crystal & symmetry & functional & remark & result \\
\hline
monoclinic ordered Bi$_2$Se$_{0.5}$Te$_{2.5}$ & P2/m & r2SCAN+D3(BJ) & doubtful & extinction coefficient at 589 nm 3.601 \\
tetragonal Fe-In compound FeIn$_3$ & P4$_2$/mnm & DFT (r2SCAN) & doubtful: two programs disagree under PBEsol & extinction coefficient at 589 nm 1.958 \\
hexagonal titanium cobalt silicide TiCoSi & P$\bar{6}$2m & DFT (r2SCAN) & doubtful: two programs disagree under PBEsol & extinction coefficient at 589 nm 3.422 \\
monoclinic hafnium zirconium titanium nitride HfZrTiN$_2$ & Cm & DFT (r2SCAN) & doubtful: two programs disagree under PBEsol & extinction coefficient at 589 nm 2.912 \\
monoclinic Mo1 S3 Se5 W2 Zr1 & Pm & r2SCAN+D3(BJ) & doubtful & extinction coefficient at 589 nm 0.589 \\
orthorhombic ordered ZnSe$_{0.125}$Te$_{0.875}$ & Pmm2 & DFT-PBEsol & doubtful & extinction coefficient at 589 nm 0.258; extinction coefficient at 193 nm 2.517 \\
orthorhombic Bi1 O1 S2 Sb1 & Cmc2$_1$ & DFT-PBEsol & doubtful: two programs disagree under PBEsol & extinction coefficient at 589 nm 1.484 \\
cubic O1 S1 Sn1 & P2$_1$3 & hybrid DFT (HSE06) & doubtful & extinction coefficient at 589 nm 0.344 \\
orthorhombic platinum gold boride PtAuB$_2$ & F222 & LAK & doubtful & extinction coefficient at 589 nm 1.969 \\
orthorhombic hafnium niobium boride HfNb$_2$B$_4$ & Immm & DFT (r2SCAN) & doubtful: two programs disagree under PBEsol & extinction coefficient at 589 nm 3.113 \\
tetragonal calcium tin telluride Ca$_4$SnTe$_5$ & I4/mmm & DFT-PBEsol & doubtful: two programs disagree under PBEsol & extinction coefficient at 589 nm 0.567 \\
orthorhombic niobium aluminum gallium carbide Nb$_6$AlGaC$_2$ & Amm2 & DFT-PBEsol & doubtful: two programs disagree under PBEsol & extinction coefficient at 589 nm 2.872 \\